demicheleite-(Br) (BiSBr), +2.25% uniaxial deformation along [010]; PET-OMat-S+D3(BJ) (machine-learned potential); elastic strain energy: 1.890 meV/atom; applied uniaxial stress (σ > 0 for tension): 0.975 GPa
Pt3S3Te2Se, two-dimensional crystal, biaxial in-plane strain ε = +1%; PET-OMAD-S (machine-learned potential); elastic strain energy: 1.723 meV/atom; mean in-plane stress (σxx + σyy)/2 (negative in compression): 0.687 N/m